Q: What does r2SCAN give for In diffusion along the symmetric tilt grain boundary of hcp Ru with boundary plane (11-22) and tilt axis [1-100] (remark: this method missed its lab check)?
A: The activation energy including any defect formation (along [1-100]) is 4.09 eV, the activation energy including any defect formation (along [11-2-3]) is 3.66 eV, the activation energy in the easiest direction minus the bulk's is -1.10 eV and the activation energy in the easiest direction minus the bulk's, plus the segregation energy is -1.70 eV.

Task: estimate the RPBE result for migration of Ti along a Σ3 [1-10](111) symmetric tilt grain boundary in fcc-Rh (remark: the same calculation in r2SCAN missed its lab check).
Answer: activation energy including any defect formation (along [1-10]) 3.07 eV, activation energy including any defect formation (along [11-2]) 3.07 eV, activation energy in the easiest direction minus the bulk's -0.39 eV and activation energy in the easiest direction minus the bulk's, plus the segregation energy -0.48 eV